MgZrCo4 [F-43m, no. 216], Sn_Mg, 1 in 4 | PBEsol | average DOS within approximately ±0.4 eV of the Fermi level 1.248 states/eV per atom | spin polarization near the Fermi level -40.54 % | M_tot per cell 11.85 Bohr magnetons | max. atomic spin moment ms 0.863 Bohr magnetons
CuF3, O_F in a sheet, 1 in 24 | PBEsol | substitution energy E_sub 2.6 eV
La2Cl5At [Pm, no. 6] | HSE06 (remark: doubtful: this method may have relaxed the cell to another structure than the given one) | calculated largest energy gap near the Fermi level 3.828 eV | calculated energy separation between the highest filled and lowest empty states 3.828 eV
BaZnGa [Pnma, no. 62], neutral Zn_i, 24-atom cell | PBEsol | average DOS within approximately ±0.4 eV of the Fermi level 0.533 states/eV per atom
Ni2AlSi3 [C222_1, no. 20] | MS1 (remark: doubtful: it includes the strain energy of another functional's geometry) | formation enthalpy -0.4 eV/atom
SnZrO3 [R-3, no. 148], two-dimensional structure, 1 layer | r2SCAN+rVV10 | mean nearest-neighbor separation 2.108 Å | z_max − z_min of the atomic positions 4.389 Å | lattice parameter along the a axis 5.419 Å
TiMnRh2 [P4/mmm, no. 123], Cu_Mn, 1 in 8 | PBEsol+DMFT | maximum dynamically screened moment of a d shell in the paramagnetic state 4.047 Bohr magnetons | max. instantaneous d moment 4.134 Bohr magnetons
Ti2GaC(11-20) surface [R-3m, no. 166], 4.6 Å film | LDA | workfunction 3.8 eV
Zr4NbC5 [R-3m, no. 166] | r²SCAN | formation enthalpy -1.0 eV/atom
Pd5AgSn3 [P63/mcm], (11-20) surface, 7.9 Å film | r²SCAN | mean nearest-neighbor separation 2.663 Å | vertical distance between the film's topmost and bottommost nuclei 6.987 Å | min. internuclear distance 2.546 Å
Ti2NbNi3Cu3Al3 [Imm2, no. 44] | HSE06 | calculated bandgap energy 0.0 eV
ZrPtZnIn(1 1 0) surface [F-43m, no. 216], 4.6 Å film | r2SCAN+SOC (remark: doubtful: it includes the strain energy of another functional's geometry) | E_surf 1.2 J/m^2